Q: What does RPBE//r2SCAN+rVV10 give for the reaction Ga(CH3)3(g) → Ga(CH3)2* + CH3* (dissociative adsorption) at the two atoms of the upper terrace's last dimer (bare Si and bare Si) on H-covered Si(001)-(2×1) with rebonded SB step edges, apart from the reacting sites (4.73 nm² supercell) (remark: not checked against measurements; a bare dimer is flat rather than buckled in some state)?
A: The pre-reaction adsorption energy, negative when bound is -0.11 eV and the reaction energy with the separated reactants as the zero of energy, to the product is -2.05 eV.

Task: estimate the HSE06-D3(BJ)//r2SCAN+rVV10 with a CCSD(T) cluster correction result for the etch step (*O)2Si(CH3)2 + H2O(g) → (*O)Si(CH3)2(OH) + *OH (H2O breaking the Si-O back bond) on a-SiO$_2$ (4.1 Si-CH$_3$/nm²) (central Si with r(Si–O) = 1.64, 1.65 Å and r(Si–C) = 1.84, 1.85 Å before reaction, scissile bond 1.64 Å, A$_{cell}$ = 1.45 nm²) (remark: not checked against measurements; one patch of a glass that a learned potential made; one site of one small amorphous model).
Answer: initial-state adsorption energy E$_{ad}$ (negative for binding) -0.38 eV